First-principles data

Formula, Symmetry, System, Theory, Remark, Al 2p core-level binding energy shift from the defect-free crystal [eV]
α-Al₂O₃, R3̄c, "(N_O + Hᵢ) complex, charge 0, atom: Al with 5 O at 1.85 to 2.02 Å and 1 N at 1.88 Å, 1.9 Å from the defect", HSE06 ΔSCF on r2SCAN geometries, "such values missed their lab check, which had only other elements", -0.40
wurtzite AlN, -, "Sb_N defect, charge 0, atom: Al with 3 N at 1.87 Å and 1 Sb at 2.36 Å, 2.4 Å from the defect", PBEsol ΔSCF on r2SCAN geometries, "such values missed their lab check, which had only other elements", -0.53